Computed values

[DFT-HSE06] FePaO₄ [I4₁/amd]: calculated energy gap = 3.74 eV
[DFT-r2SCAN] ScAg₂Sn [Cmcm]: calculated energy gap = 0.00 eV
[DFT-HSE06] YMn₂Cm₂O₄NCl₂ [P-4m2]: calculated energy gap = 2.32 eV
[DFT-r2SCAN] PbMgO₃ [R3c]: calculated energy gap = 1.34 eV
[DFT-HSE06] SrLa₂Re₄O₁₂ [R3], spin-unpolarized: calculated energy gap = 0.00 eV
[DFT-r2SCAN] HfTa₂W₄ [R-3m], spin-unpolarized: calculated energy gap = 0.00 eV
[DFT-HSE06] LiLa₃TiO₇ [P2₁]: calculated energy gap = 5.00 eV
[DFT-r2SCAN] SrCaGe₂O₆ [Pmc2₁]: calculated energy gap = 1.99 eV